Calculated properties

* CdSc₄Hf(AsO₄)₆ (Imm2), (1 0 0) slab: r2SCAN meta-GGA IP 7.65 eV